DFT results

Crystal; Symmetry; Case; Theory; Remark; Result
monoclinic SrPbNb₄O₁₂; P2/m; keeping the BaSrNb₄O₁₂ lattice; PBEsol; -; hole effective mass (harmonic mean over directions) 1.829 mₑ
orthorhombic YScGaN₃; Imm2; -; LDA (VWN); -; hole effective mass (harmonic mean over directions) 0.455 mₑ
double perovskite Cs₂NaYbCl₆; -; -; rSCAN; doubtful; hole effective mass (harmonic mean over directions) 1.885 mₑ
trigonal ordered Mg₀.₅Hg₀.₂₅Zn₀.₂₅Te; P3m1; -; PBEsol; -; "hole effective mass (harmonic mean over directions) 0.179 mₑ; median of the optical transition energies 4.036 eV"
monoclinic Cd₃Be₂STe₄; Cm; -; OFR2; doubtful; hole effective mass (harmonic mean over directions) 0.308 mₑ
rhombohedral CuGaSi₂O₆; R3; P = 20 GPa; TASK; doubtful; hole effective mass (harmonic mean over directions) 4.549 mₑ
orthorhombic ordered SrS₀.₂Se₀.₈; Immm; -; PBEsol; -; hole effective mass (harmonic mean over directions) 0.420 mₑ
tetragonal Ba₂AgSbO₆; I4/m; -; HSE06; doubtful: two programs disagree under PBEsol; hole effective mass (harmonic mean over directions) 2.075 mₑ
monoclinic CAsF₅N₂OSe₂; P2₁/c; keeping the CAsF₅N₂OS₂ lattice; HISS; doubtful; hole effective mass (harmonic mean over directions) 7.382 mₑ
orthorhombic BeHg₂SeTe₂; Imm2; -; r2SCAN; doubtful; hole effective mass (harmonic mean over directions) 0.108 mₑ
monoclinic C₂H₄O₂SSe; Pc; -3% [010] uniaxial strain; rVV10; doubtful; hole effective mass (harmonic mean over directions) 1.583 mₑ
orthorhombic V₂MoO₈; Cmm2; +1.5% [100] uniaxial strain; PBEsol+U; -; "hole effective mass (harmonic mean over directions) 1.932 mₑ; strain energy 2.326 meV/atom; axial stress under uniaxial loading (tensile positive) 3.958 GPa"